First-principles data

We ran r²SCAN+rVV10 on SiMe2(NMe2)2 adsorbed on β-Si3N4(0001) with 6.0 NH2 and 6.0 NH per nm² (0.67 intact molecules per nm²) (remark: not checked against measurements) and found that its adsorption energy (negative if bound) is -0.61 eV.